First-principles data

Ti6MnSe2 [P-62m] by r²SCAN → real permittivity ε′ at 633 nm -3.3, imaginary permittivity ε″ at 633 nm 26
Ba3Sr3Sb4As2 [P-62m] by r2SCAN+rVV10 → E_form -1.21 eV per atom